rocksalt gallium nitride
functional: r2SCAN
density: 7.416 g/cm³
mean distance to the nearest neighbour: 2.108 Å
lattice constant a: 4.217 Å
mean distance from the N site to its 6 nearest neighbours: 2.108 Å
experimental value: GaN (P63mc): density 6.1 g/cm³ (298 K)